First-principles data

rev-vdW-DF2//r2SCAN+rVV10 predicts that the reaction Hf* + 4 F* + 3 Zn(C2H5)2(g) → Hf vacancy + HfF(C2H5)3(g) + 3 ZnF(C2H5)(g) at a top Hf atom (originally bonded to 6 F) on amorphous HfF4 (1.39 nm² cell) (remark: r2SCAN+rVV10 missed its lab check on which materials etch; one site of one small amorphous model) has an overall reaction energy per atom removed of 5.71 eV.
rev-vdW-DF2//r2SCAN+rVV10 predicts that the reaction BuPO3H2 → O2P(OH)Bu* + H* (by O-H scission; BuPO3H2 = butylphosphonic acid) on clean Pt(111) (1.07 nm² cell) (remark: r2SCAN+rVV10 missed its lab check on barriers; its electronic state is in doubt) has a reaction barrier from the adsorbed state of 0.68 eV and a transition-state energy referenced to the reactants at infinite separation of -0.59 eV.
HSE06-D3(BJ)//r2SCAN+rVV10 gives the reaction O-H* + MoCl5 → O-MoCl4* + HCl at a full inhibitor layer of (3-aminopropyl)triethoxysilane (bound by APTES + H* → SiC7H18NO2* + C2H6O; 1.4 per nm²) on amorphous SiO2 with 4.1 OH per nm² (1.45 nm² cell) (remark: not checked against measurements; one patch of a glass that a learned potential made; the slab has a lower form) a reaction energy with the products still adsorbed, referenced to the separated reactants of -0.03 eV.
HSE06 on r2SCAN geometries predicts that a Zn atom (bonded to 5 O; 2.93 Å from the defect) at interstitial H (charge -1; as a hydroxyl; nearest metals Zn at 2.1 Å, In at 2.4 Å, Zn at 2.5 Å, Zn at 2.6 Å and Zn at 2.9 Å) in amorphous indium gallium zinc oxide with an atomic ratio of In:Ga:Zn = 5:1:6 (remark: such values missed their lab check; a learned potential made the glass; the structure isn't a minimum in HSE06; it may ionize in a larger cell; metals trap two of the electrons, and in HSE06 such forms are almost never as stable as charge +1; includes a lasting rearrangement of the glass; the sign means little, as η is near 1) has a ⁶⁷Zn C_Q of -17.7 MHz.
DFT (r2SCAN) predicts that magnesium-doped HfO₂, antipolar orthorhombic phase (Pbca), 3.12% of cation sites doped, 1.56% of oxygen sites vacant as compensation (clamped to the polar phase's (001) plane at -2% biaxial strain, in its own lowest orientation, one quasi-random Hf31MgO63 cell) (remark: not checked against measurements) has a film energy relative to the polar orthorhombic phase (Pca2_1) film of -43.7 meV per formula unit.
r2SCAN+rVV10 predicts that bare monoclinic HfO2(-111) (remark: a thin slab's edges, which may be those of its other face) has an EV relative to E_vac of -6.84 eV and a conduction band minimum relative to the vacuum level of -2.35 eV.
harmonic transition-state theory on optB88-vdW//rev-vdW-DF2 predicts that the reaction Ru(EtCp)(dmpd)* → Ru(dmpd)* + (EtCp)* on Ru(0001) precovered with 5.0 H per nm² (1.59 nm² cell, dmpd: 2,4-dimethylpentadienyl) (remark: the same calculation in rev-vdW-DF2 missed its lab check on clean surfaces' barriers; the search may have missed a lower arrangement of the layer; any barrier to entering the layer is left out; DFT didn't follow the whole path; the saddle is mainly another motion than the bond's breaking; may be too fast, as any rise to the separated fragments isn't counted) has a log10(sr) at 300 °C, with sr the reactive sticking coefficient without blocking by the layer of -1.2.
HSE06-D3(BJ)//r2SCAN+rVV10 predicts that the etch step (*Ge)2(*SiH)GeH + Cl(g) → (*Ge)2(*SiH)Ge• + HCl(g) (Cl• taking H) on Si0.5Ge0.5(100)-(2×1), with one H on each dimer atom (1.22 nm² cell) (remark: this method missed its lab check on barriers; a lower path may exist; no saddle was found; one random arrangement of the alloy; semilocal DFT tends to lower or remove radicals' barriers) has an overall Ea (max. rise from any state to a later one, incl. desorption) of 0.26 eV.
a mean-field microkinetic model on r2SCAN+rVV10//rev-vdW-DF2 (worse than guessing on published processes) predicts that thermal ALD of Ir on Ir(111) using sequential pulses of Ir(C₂H₄)₂(acac), O₂ and H₂ (doses: 10 Pa for 2 s then 100 Pa for 10 s then 100 Pa for 10 s, with 5 s purges, acac: acetylacetonate) (remark: this model missed its lab check; the model has no sink for the precursor's carbon, so any that stays limits growth) has a T_min of the ALD window (scan range 50–400 °C) of 125 °C.
PBE0-D3(BJ)//ωB97X-D3(BJ) gives gaseous Ni(CO)2(PH3) (name: dicarbonyl(phosphine)nickel) (remark: not checked against measurements; the double hybrid and the other functionals disagree) a vertical IP of 7.62 eV, an adiabatic ionization potential of 7.08 eV and a vertical EA of 0.44 eV.
PBEsol + Boltzmann transport with a constant mean free path predicts that antiperovskite Sc₃InN in Pm-3m (r2SCAN structure) (remark: not checked against measurements) has a transverse orbital magnetoresistance Δρ/ρ at Bλ = 100 T nm (averaged over three axes) of 0.15 %, a transverse orbital magnetoresistance Δρ/ρ at Bλ = 1000 T nm (averaged over three axes) of 9.1 %, an orbital LMR at B × MFP = 100 T nm (mean of three axes) of 0.018 % and an orbital LMR at B × MFP = 1000 T nm (mean of three axes) of 0.67 %.
r2SCAN with half a core hole predicts that an O atom (of a hydroxyl; neighbours In at 2.22 Å (which has 6 O), In at 2.25 Å (6 O), Zn at 2.32 Å (5 O); H at 0.976 Å; 0.98 Å from the defect) at interstitial H (charge +1; as a hydroxyl; nearest metals Zn at 2.3 Å, In at 2.7 Å, In at 2.7 Å, In at 2.8 Å and Zn at 3.0 Å) in amorphous InGaZnO4 (cooled at 3 K/ps) (1 eV broadening, energy scale calibrated to ZnO's measured peak) (remark: such values missed their lab check; a learned potential made the glass) has an O K-edge absorption onset at a cross section of 0.25 Mb of 533.45 eV, an O K-edge XAS centroid (528–548 eV) of 539.65 eV and an energy of the absorption maximum in the single-peaked O K-edge spectrum of 539.4 eV.
hybrid DFT (HSE06) predicts that the nitrogen vacancy next to hydrogen at an interstitial site (V_N–Hᵢ) in wurtzite AlN (charge +1, spin 1/2, about C1 symmetry, nucleus: Al with 3 N at 1.85 to 1.89 Å, with the most spin) (remark: this charge is never the stable one; the isotropic part lacks core polarization) has an isotropic ²⁷Al HFCC of 240 MHz and a ²⁷Al dipolar hyperfine coupling b (A∥ = a_iso + 2b) of 22.7 MHz.
ωB97M-V//ωB97X-D3(BJ) gives gaseous La(tBu)Cl2 (name: (tert-butyl)dichlorolanthanum) a La 6s character of the excess-electron orbital in the relaxed anion of 40 %, a La 5d character of the excess-electron orbital in the relaxed anion of 39 %, a fraction of the relaxed anion's excess-electron orbital outside the occupied free-atom shells of 18 % and a r.m.s. radius of the attached electron's orbital in the geometry-optimised anion of 2.6 Å.
RPBE at r2SCAN's lattice gives a nitrogen-on-oxygen antisite defect next to an oxygen-on-nitrogen antisite defect (NO–ON) in sinoite (Si₂N₂O) (charge -2, C1 symmetry) (remark: the structure may be metastable in r2SCAN) an average distance between the defect O atom and 2 neighboring Si atoms of 1.826 Å.
DFT-PBEsol predicts that B32 LiCd (r2SCAN structure) has a ballistic-limit conductance per cross-sectional area, current crossing the (001) plane of 0.745 ×10¹⁵ S/m², a ballistic-limit conductance per cross-sectional area, current crossing the (110) plane of 0.723 ×10¹⁵ S/m² and a ballistic-limit conductance per cross-sectional area, current crossing the (111) plane of 0.748 ×10¹⁵ S/m².
r2SCAN + Boltzmann transport with a constant mean free path predicts that Lu₃Cu₃Ga₈ in Immm (r2SCAN structure, axes a < b < c) (remark: this method missed its lab check; the mean Hall coefficient's sign depends on the scattering that is assumed; the bands' parts of the mean Hall coefficient nearly cancel, so unequal scattering could change even its sign) has an ordinary RH (B ∥ a, B → 0, 295 K) of -2.04 ×10⁻¹⁰ m³/C, an ordinary RH at 295 K (H ∥ b, low-field limit, negative if electron-like) of -3.42 ×10⁻¹⁰ m³/C, an ordinary part of the weak-field Hall coefficient at 295 K for H//c (RH < 0 if electron-like) of 1.95 ×10⁻¹⁰ m³/C and an orientation-averaged normal Hall coefficient at 295 K (low field, negative for n-type conduction) of -1.17 ×10⁻¹⁰ m³/C.
r2SCAN on r2SCAN+rVV10 geometries predicts that a surface N atom (bonded to 5 Ti, and to W of the adsorbate; level with the adsorbate-free surface's top heavy atom) beside intact adsorbed WF6 on bare, unpassivated (100) TiN (coverage 0.86 per nm²) has an atoms-in-molecules (AIM) charge on N in the ground state of -1.75 e and a Bader atomic charge q(N) in the core-hole final state, hole charge counted of -1.47 e.
ωB97M-V//ωB97X-D3(BJ) predicts that the gas-phase dissociation RuMeF3⁻ → RuF3 + CH3⁻ (remark: not checked against measurements) has a dissociation energy D_0 of 5.14 eV.
ωB97M-V//r2SCAN+rVV10 gives BF3 adsorbed on bare Si(100), with buckled dimers (p(2×2)) (coverage 0.85 per nm², intact) (remark: the same calculation in r2SCAN+rVV10 missed its lab check; at best metastable, as a reacted form is lower in r2SCAN+rVV10) a ΔE_ads (negative means binding) of -0.27 eV.
ωB97M-V/SMD//B3LYP-D4 with 12 explicit outer waters predicts that the aqueous [Ru(C₅H₁₀NO₂S)(H₂O)₃]²⁺ ion (octahedral, doublet, ligand bound by 1 amine N, 1 carboxyl O and 1 thioether S; ligand, in any protonation state: L-methioninate) has an intrinsic atomic orbital charge summed over the explicit outer waters of 0.51 e.
harmonic transition-state theory on rev-vdW-DF2 gives the dissociation step Co(CH₂CHCH₂)(CO)(ad) → Co(CO)(ad) + CH₂CHCH₂(ad) on Co/Si-terminated CoSi(100) precovered with 12.8 × 10¹⁴ Si atoms/cm² (1.17 nm² cell) (remark: this method missed its lab check on clean surfaces' barriers; the surface itself rearranges; the layer rearranges into a higher form than its reference, and a lower one may exist) a log10(kf/s⁻¹) at 200 °C of 3.4, a log10(kf/s⁻¹) at 300 °C of 5.2, a log10(kf/s⁻¹) at 400 °C of 6.4 and a common logarithm of the rate constant of the back reaction in s⁻¹ per site, at 300 °C and unit coverages of -0.9.
DD-PBE0 on HSE06 geometries gives an oxygen–zinc divacancy (VO–VZn) in zincite (ZnO) (charge +2, spin 1, about Cs symmetry) a total oxygen spin population of 1.95 electrons and a total zinc spin population of 0.05 electrons.
HSE06 on r2SCAN geometries gives a Zn atom (with a share of the trapped electrons; neighbours O at 1.90, 1.95 and 2.03 Å; nearest metal Zn at 2.58 Å; 2.61 Å from the defect) at an O vacancy holding one H (charge -1; as H on metal; the missing O was bonded to 2 Ga and 2 Zn; nearest metals Ga at 1.8 Å, Ga at 2.2 Å, Zn at 2.4 Å, Zn at 2.6 Å and Zn at 2.9 Å) in amorphous indium gallium zinc oxide with an atomic ratio of In:Ga:Zn = 1:3:6 (remark: such values missed their lab check; a learned potential made the glass; metals trap two of the electrons, and in HSE06 such forms are almost never as stable as charge +1) a ⁶⁷Zn C_Q of 25.0 MHz and an electric field gradient asymmetry parameter of 0.43.
PBEsol on r2SCAN+rVV10 geometries predicts that a polar o-phase (Pca21) Hf₀.₅Zr₀.₅O₂ (101) film with 8 layers of metal ions and vacuum on both sides (polar axis c, Hf and Zr in alternate planes, with 1 H2O taken up on each face per 37 Å² cell) (remark: not checked against measurements) has an E(parent bulk) − E(monoclinic P21/c bulk) of 55.2 meV per cation.
binary-encounter-Bethe (BEB) theory on Hartree-Fock orbitals with an ωB97M-V threshold gives gaseous MnCp(NH2) (name: amido(cyclopentadienyl)manganese) (remark: not checked against measurements; Hartree-Fock's electronic state may differ from DFT's) a maximum total EI cross section of 16.6 Å² and an electron impact energy at maximum σ_ion of 77 eV.
LDA + Kubo-Greenwood on PBEsol geometries gives amorphous solid Mo₈₀Al₂₀ (melt-quenched, atoms at rest) (remark: the same calculation in r2SCAN missed its lab check on glasses; one sample is partly crystalline; not fully relaxed; a learned potential made the glass) a residual resistivity of 121 micro-ohm cm.
r2SCAN + transition-state theory with r2SCAN vibrations predicts that the Ni adatom on Al-terminated D513 Ni2Al3(10-10) (ideal cut, lowest-energy termination) (remark: this method missed its lab check on pure metals' adatoms; a lower form of the defect may exist; uses lower magnetic states in which it wasn't relaxed) has a log10 D_defect (cm²/s) at 300 °C, ⊥ [010] of -13.4, a log10 [δ_sD_s (cm³/s)] across [010], 100 °C, stoichiometric compound of -41.9, a log10 [δ_sD_s (cm³/s)] across [010], 300 °C, stoichiometric compound of -30.6 and a log10 [δ_sD_s (cm³/s)] across [010], 400 °C, stoichiometric compound of -27.4.
r2SCAN+rVV10 gives wurtzite GaN alloyed with B at 4.17% of the cation sites ((0001) film at -3% biaxial strain, one quasi-random Ga46B2N48 cell) (remark: this method missed its lab check) a high-frequency dielectric constant perpendicular to the c axis of 5.18 and a high-frequency relative permittivity ε∞ along c of 5.61.
transition-state theory on rev-vdW-DF2//r2SCAN+rVV10 predicts that the reaction Ta(NMe2)5 → TaC8H24N4* + C2H6N* (Ta(NMe2)5 = pentakis(dimethylamido)tantalum) on bare Mo(110) (1.12 nm² cell, gas at 10 Pa) (remark: this method missed its lab check on sticking probabilities; the adsorbed molecule has a nearly broken bond; the saddle may be that of another motion; with estimated vibrations) has a common logarithm of the forward reaction rate coefficient (per second, from the adsorbed state) at 250 °C of 3.0.
a collision-limit estimate on PBE0-D3(BJ) gives the gas-phase reaction InMe2(acac) → InMe(acac) + Me (acac: acetylacetonato) (remark: not checked against measurements) an upper-limit estimate of log10(k∞ / s⁻¹) at T = 200 °C of -11.1, an upper-limit estimate of log10(k∞ / s⁻¹) at T = 300 °C of -6.0 and an upper-limit estimate of log10(k∞ / s⁻¹) at T = 400 °C of -2.3.
RPBE on r2SCAN geometries predicts that the γ-line for a rigid shift of 1/2[1-11] on the (110) plane of MoSi₂ in I4/mmm (between atomic planes 2.26 Å apart) (remark: not checked against measurements) has an unstable stacking energy, atoms relaxed only perpendicular to the fault plane of 2209 mJ/m².